DFT results

When the (10-12) surface of Hf3Ta2Ge3 in P63/mcm is calculated with r2SCAN+rVV10, the work function is 4.22 eV.
When BaCu2Ge(1 0 0) in Pmmn, #59 is calculated with r2SCAN meta-GGA, the work function is 2.91 eV.